First-principles data

| Crystal | Symmetry | Case | Method | Remark | Result |
|---|---|---|---|---|---|
| YAu2Si2 | I4/mmm | - | DFT-r2SCAN | - | near-Fermi-level density of states (DOS, window half-width ≈ 0.2 eV) 0.224 states/eV per atom |
| NiAs-type TiS | - | ε_biax = -2.4% in the (10-10) plane | DFT-r2SCAN | doubtful: the average over energy may be far from the value at the Fermi level itself, and can even change the other way | near-Fermi-level density of states (DOS, window half-width ≈ 0.2 eV) 0.605 states/eV per atom |
| ordered Hf0.5Ti1.5Zn | P-3m1 | constrained to the HfTi3Al2 lattice | DFT-r2SCAN | - | near-Fermi-level density of states (DOS, window half-width ≈ 0.2 eV) 0.633 states/eV per atom; spin polarization near E_F -8.47 %; largest single-site spin moment (m_max) 1.130 Bohr magnetons |
| W2C3 | P63/mmc | constrained to the W2N3 lattice | HSE06+D3(BJ) | - | near-Fermi-level density of states (DOS, window half-width ≈ 0.2 eV) 0.087 states/eV per atom |
| ZrTaAlC | P-3m1 | - | revTPSS | - | near-Fermi-level density of states (DOS, window half-width ≈ 0.2 eV) 0.332 states/eV per atom; relative total energy (P63mc phase taken as zero) 38.36 meV/atom |
| ordered Zn2Ga0.5Al0.5 | Pmmm | - | DFT-r2SCAN | - | near-Fermi-level density of states (DOS, window half-width ≈ 0.2 eV) 0.263 states/eV per atom; orientationally averaged unscreened plasma frequency 10.32 eV; ρ_0λ averaged over transport directions 7.449 10⁻¹⁶ Ω m² |
| Zr4Sc2C3 | C2/m | - | DFT-PBEsol | - | near-Fermi-level density of states (DOS, window half-width ≈ 0.2 eV) 0.706 states/eV per atom |
| Y4PAsBi2 | P2/m | on the lattice of Sc4PAsBi2 | r2SCAN+SOC | - | near-Fermi-level density of states (DOS, window half-width ≈ 0.2 eV) 0.188 states/eV per atom |
| V5Mo2 | I4/mmm | constrained to the Ta5Mo2 lattice | DFT-r2SCAN | - | near-Fermi-level density of states (DOS, window half-width ≈ 0.2 eV) 1.649 states/eV per atom |
| GaGe | P4/nmm | constrained to the SnGe lattice | DFT-PBEsol | doubtful | near-Fermi-level density of states (DOS, window half-width ≈ 0.2 eV) 0.447 states/eV per atom; average Fermi velocity 9.899 10⁵ m/s |
| antiperovskite Ti3AlC | - | ε_[110] = +1.5%, uniaxial | SCAN | - | near-Fermi-level density of states (DOS, window half-width ≈ 0.2 eV) 0.579 states/eV per atom; E_strained − E_unstrained 2.649 meV/atom; applied uniaxial stress (σ > 0 for tension) 3.393 GPa |
| Pd2InAl | P4/mmm | - | DFT-r2SCAN | - | near-Fermi-level density of states (DOS, window half-width ≈ 0.2 eV) 0.314 states/eV per atom; orientationally averaged unscreened plasma frequency 7.502 eV; intraband plasma frequency ω_p (E ∥ ab) 7.806 eV; ω_p ∥ c 6.854 eV; ρ_0λ averaged over transport directions 9.468 10⁻¹⁶ Ω m²; ρ_0λ within the basal plane 8.646 10⁻¹⁶ Ω m² |
| BaOsO3 | Pm-3m | at 8 GPa | BEEF-vdW | - | near-Fermi-level density of states (DOS, window half-width ≈ 0.2 eV) 0.850 states/eV per atom |
| LiIrGa2 | Fm-3m | - | SG4 | - | near-Fermi-level density of states (DOS, window half-width ≈ 0.2 eV) 0.379 states/eV per atom; average Fermi velocity 8.226 10⁵ m/s; orientationally averaged unscreened plasma frequency 7.410 eV; ρ_0λ averaged over transport directions 8.129 10⁻¹⁶ Ω m² |
| hcp Au | P63/mmc | - | DFT-HSE06 | - | near-Fermi-level density of states (DOS, window half-width ≈ 0.2 eV) 0.262 states/eV per atom |
| ZrMo | P4/nmm | - | rev-vdW-DF2 | - | near-Fermi-level density of states (DOS, window half-width ≈ 0.2 eV) 1.017 states/eV per atom |